Calculated properties

compound, symmetry, case, functional, result
diamond cubic Sn, -, "(001) surface plane, H-terminated 10.0 Å slab", GGA-PBE, centre-to-centre vertical distance between the film's highest and lowest atoms other than hydrogen 8.166 Å; minimum interatomic distance excluding H atoms 2.852 Å
LaNi₂P₂, I4/mmm, "neutral lanthanum vacancy, 25-atom simulation cell", rSCAN, DOS within ~0.4 eV of EF 0.539 states/eV per atom